Computed values

1. second activated complex formed as H3PO4 splits the zinc–tellurium bond of Zn(OH)(H2O)2-TeH (a cluster mimicking ZnTe) in aqueous solution, 3 further explicit waters, etchant at 1 mol/L, a path on which the metal first binds the new group; at this point: Zn-Te breaks: B3LYP-D4/C-PCM internuclear distance of the scissile Zn–Te bond to the leaving group 3.563 Å, magnitude of the imaginary frequency ν‡ 42 cm-1